First-principles data

HSE06 hybrid DFT predicts that RbGe2N3 (space group Cmc21) has a calculated smallest direct gap of 2.75 eV and a calculated band gap with SOC of 2.75 eV.
r2SCAN meta-GGA gives CaMg8 intermetallic (space group I4/mmm, tetragonal) a Ca-site Vzz of -0.41 ×10²¹ V/m², a quadrupole asymmetry parameter for calcium of 0.00, a Ca quadrupolar coupling magnitude of 0.401 MHz and a highest zero-field quadrupole resonance frequency of the Ca nuclei of 0.086 MHz.
r2SCAN+rVV10 predicts that Gd2SbI2 (space group P-3m1, trigonal) has an E_form of -1.48 eV atom⁻¹.
HSE06 hybrid DFT gives yttrium bismuth selenide (Y3BiSe6) (space group P21/m, monoclinic) a calculated energy gap of 2.15 eV.